Simulation summary

r2SCAN gives Ca2GaGeN [P21/m] a cell volume per atom of 20.2 Å^3/atom.